At the HSE level, a chlorine dopant on a sulfur site (site 5 of 5) in Mg2Pb5S5Se2 [Cm, monoclinic] (site fraction 1/15) (remark: doubtful: it includes the strain energy of another functional's geometry) shows a ΔE_sub of -0.19 eV.